First-principles data

Zn2SeTe (Pm), Pm order with 44% unlike pairs; DFT-LDA (remark: doubtful: it includes the strain energy of another functional's geometry); energy relative to the Pm ordering with 56% unlike pairs 7.383 meV/atom
Ga2PAs (Pm), Pm order with 44% unlike pairs; SevenNet-l3i5 (machine-learned potential); energy relative to the Pm ordering with 56% unlike pairs 2.746 meV/atom